DFT results

According to r2SCAN meta-GGA, B$_{2}$CaNiRu (No. 15) has a crystallographic density D$_{x}$ of 5.49 g/cc, a signed distance to the hull of all other phases (positive above) of 24 meV atom⁻¹, a crystal binding energy relative to isolated atoms of 5.52 eV/atom and a DOS at the Fermi level of 0.25 per eV per atom.

According to isotropic Eliashberg theory in r2SCAN, S$_{4}$Sc$_{3}$ (No. 139) has a superconducting critical temperature T$_{c}$ (isotropic Migdal–Eliashberg, r2SCAN, with any spin–orbit coupling correction) of 0.0 K.